Within PBEsol, a neutral vacant O site (3-fold site) in trigonal Cu2CdSnO4 in P312, No. 149 (24-atom host supercell, chemical potentials taken from the elemental phases) is found to have an energy of formation of 3.37 eV.
Within r²SCAN, a neutral W-on-Te antisite in WSeTe in P63mc (24-atom cell, from the pure elements) (remark: doubtful: it includes the strain energy of another functional's geometry) is found to have an energy of formation of 4.96 eV.
Within PBE, a neutral Zn-on-Cd antisite in Mg2CdZnTe4 in P3m1 (32-atom cell, from the pure elements) is found to have an energy of formation of 0.01 eV.
A neutral vacant Ta site (11-fold site) in orthorhombic Ta5Ge3 in Fmmm, No. 69 (Ta-rich limit, 32-atom supercell) was studied in AM05 (remark: doubtful: it includes the strain energy of another functional's geometry), where its energy of formation equals 2.50 eV.
Within PBE, neutral antisite As on the Al sublattice (site 3 of 3) in orthorhombic GaAl5As6 in Pmm2, No. 25 (24-atom host supercell, chemical potentials taken from the elemental phases) (remark: doubtful: it includes the strain energy of another functional's geometry) is found to have an energy of formation of 2.30 eV.
Within PET-OMAD-S (machine-learned potential), a neutral vacant Te site in tetragonal ordered CdTe0.5S0.5 in P-4m2, No. 115 (32-atom host supercell, chemical potentials taken from the elemental phases) is found to have an energy of formation of 2.10 eV.
Within PBEsol, a neutral vacant C site (site 3 of 4) in triclinic Zr2Ta5C7 in P-1, No. 2 (28-atom host supercell, chemical potentials taken from the elemental phases) is found to have an energy of formation of 0.55 eV.
Neutral antisite Al on the Ga sublattice (site 2 of 3) in rhombohedral Ga7AlP2As6 in R3, No. 146 (32-atom host supercell, chemical potentials taken from the elemental phases) was studied in PBE (remark: doubtful: it includes the strain energy of another functional's geometry), where its energy of formation equals -0.31 eV.